First-principles data

- CuAu-ordered CuInS₂ in P4̄m2, no. 115, biaxially strained by -1.5% in the (110) plane: HSE06 calculated band gap 1.2 eV [expt.: unstrained CuInS2 (I-42d): band gap 1.53 eV (bulk)]
- RaSrSTe in R3m, on the lattice of BaSrSTe: DD-PBE0 calculated band gap 2.8 eV
- TiSiC₂ in P4̄m2, no. 115, +2% uniaxial strain parallel to [001]: evGW0@r2SCAN calculated band gap 0.9 eV
- γ-InSe in R3m, at 4.5 GPa: HSE06+D3(BJ) (remark: doubtful: the k-points may have missed a band edge, or a crossing of bands) calculated band gap 1.4 eV [expt.: InSe (rhombohedral, R3m) at ambient pressure: band gap 1.32 eV (indirect)]
- BaSrMgAs2 in Cmc21: HISS+SOC calculated band gap 1.7 eV
- GaAl2P3 in P3m1, -3.6% biaxial strain in the (0001) plane: PBEsol calculated band gap 1.0 eV
- CaTlInBr4 in Cm: DD-RSH-CAM calculated band gap 4.5 eV
- Na₆Ga₂As₃P in Cm, no. 8: DSH calculated band gap 1.8 eV